Simulation summary

r²SCAN run on CdFeC2O6 (space group R-3), spins ferromagnetic finished: net magnetic moment = 0.4 μB/atom
GGA-PBEsol run on Fe8Ag (space group I4/mmm) finished: net magnetic moment = 2.2 μB/atom
MS1 run on MnCu3Zn4 (space group P4/mmm, #123), (100)-plane biaxial strain: +1.5% finished: net magnetic moment = 0.4 μB/atom
GGA-PBEsol run on W2Ru7Co (space group P3m1, #156), [1-100]–[0001] shear strain: +4.5% finished: net magnetic moment = 0.0 μB/atom
HSE run on CrNi3Te4 (space group R3m), spins 120° spiral finished: net magnetic moment = 0.0 μB/atom
SCAN run on ZrCrSi4C6 (space group Pmm2, #25), -2% uniaxial deformation along [001] finished: net magnetic moment = 0.2 μB/atom
GGA-PBEsol run on Cs2LiCrH6 (space group P-3m1), spins ferromagnetic finished: net magnetic moment = 0.3 μB/atom
AM05 run on MnFe3Ga4 (space group P4/mmm, #123) finished: net magnetic moment = 0.5 μB/atom
PBEsol+U run on GdPt3Ge (space group P4mm, #99) finished: net magnetic moment = 1.4 μB/atom
r²SCAN run on HfTa2VO8 (space group C222, #21) finished: net magnetic moment = 0.2 μB/atom
MS2 run on ScPd2Co (space group P4/mmm, #123) finished: net magnetic moment = 0.4 μB/atom
HSE run on VHf2SeS5 (space group Cm, #8), under an applied pressure of 1 GPa finished: net magnetic moment = 0.1 μB/atom